rev-vdW-DF2 predicts that the splitting of CHCC* into CH* and C2* on the tetragonal MoSi2(112) surface with silicon as the outermost layer (remark: the surface itself rearranges; a much lower path may exist) has a C-C distance in the transition state (breaking bond) of 2.09 Å, a magnitude of the transition state's imaginary frequency (rigid slab) of 392 cm-1, a net Bader charge on the adsorbate in the transition state of -3.41 e and a zero-point correction to the forward barrier of -0.08 eV.